DFT results

Within r2SCAN, strontium vanadate chlorapatite (Sr5V3O12Cl) is found to have a shear modulus of 32.4 GPa, a Young's modulus of 82.9 GPa, a Poisson ratio of 0.28, a density of 4.12 g/cm³, a hydrostatic bulk modulus of 57.3 GPa and a universal anisotropy index of 0.36.

Tl4TeCl2 (I-42d, #122) was studied in r²SCAN+rVV10, where its electron mass (in the ab plane) equals 0.32 m_e and its electron mass (along c) equals 0.38 m_e.

Within r2SCAN, Au8Zn3Al2 (Cmmm, #65) is found to have a colour CIELAB (L*) of 90, a colour CIELAB (a*) of -1, a colour CIELAB (b*) of 5 and a colour CIELAB (C*) of 5.

Ca2NiPd3As4 (P-4m2) was studied in r2SCAN, where its reflectance (450 nm) equals 31 %, its reflectance (550 nm) equals 47 %, its reflectance (633 nm) equals 62 % and its reflectance (650 nm) equals 64 %.

Within r²SCAN+rVV10, CuPt-ordered InGaSb2 is found to have a mean Bader basin volume (In) of 26.6 Å³, a mean Bader basin volume (Ga) of 21.7 Å³ and a mean Bader basin volume (Sb) of 38.9 Å³.

Within r²SCAN+rVV10, CsPrHgSe3 (Cmcm, #63) is found to have a bulk modulus of 26 GPa.

Within r2SCAN, Cu2NiSi (I-4m2) is found to have a colour CIELAB (L*) of 76, a colour CIELAB (a*) of 3, a colour CIELAB (b*) of -2 and a colour CIELAB (C*) of 3.

Within r²SCAN+rVV10, Ba3GdTiS6 (R-3c) is found to have an electrons per atom (filled shells, Ba 5p) of 6.0, a band centre from the valence band top (filled shells, Ba 5p) of -13.22 eV, an electrons per atom (filled shells, Gd 5d) of 1.9, an electrons per atom (filled shells, Gd 4f) of 7.1, a band centre from the valence band top (filled shells, Gd 4f) of -5.16 eV and an electrons per atom (filled shells, Ti 3d) of 2.6.

Within r2SCAN, NdAgAs2 (Pnma, #62) is found to have an absorption of a small sphere in water (400 to 700 nm) of 11 μm²/μm³ and an absorption of a small sphere in water (700 to 1350 nm) of 3.5 μm²/μm³.

Within r2SCAN, La2AgAu3Zn4 (P-4m2, #115) is found to have a bulk modulus of 90 GPa.

Rb3Mg2Br2Cl5 (I4/mmm, #139) was studied in r²SCAN+rVV10 shifted to the HSE06 gap, where its refractive index at long wavelengths equals 1.69, its electronic permittivity equals 2.84, its refractive index at 589 nm equals 1.71, its birefringence at long wavelengths equals 0.009, its birefringence at 589 nm equals 0.010 and its Abbe number equals 46.

Measurements on BiAsO4 (tetrarooseveltite, scheelite type, I41/a) find a refractive index of 2.2 (at 589 nm, mean index). BiAsO4 (I41/amd, #141) was studied in r²SCAN shifted to the HSE06 gap, where its refractive index at long wavelengths equals 2.05, its electronic permittivity equals 4.20, its refractive index at 589 nm equals 2.10, its birefringence at long wavelengths equals 0.086, its birefringence at 589 nm equals 0.086 and its Abbe number equals 27.